Calculated properties

## reaction N2H4* + O* → NH2NH* + OH* on Ru(0001) precovered with 11.8 O per nm², lateral cell area: 1.02 nm²
optB88-vdW//rev-vdW-DF2 results
remark: the same calculation in rev-vdW-DF2 missed its lab check on clean surfaces' barriers; the barrier may be too low, as DFT didn't follow the whole path
activation barrier from the separately adsorbed reactants: 0.89 eV
reverse activation barrier from the separately adsorbed products: 1.16 eV
energy of the transition state less that on the clean surface, both relative to the gas: 1.73 eV

## c-[C(CHCH2)CHCHCHCH]* + O* → c-[C(CHCH)CHCHCHCH]* + OH* on Rh(211)
optB88-vdW//rev-vdW-DF2 results
remark: the same calculation in rev-vdW-DF2 missed its lab check
activation barrier from the separately adsorbed reactants: 1.26 eV